{"compound": "Zr4Co4Bi3Sb", "space_group": "P-43m", "method": "PBE", "remark": "doubtful: it includes the strain energy of another functional's geometry", "mixing energy relative to ZrCoBi and ZrCoSb in the F-43m structure [meV atom⁻¹]": 2.678}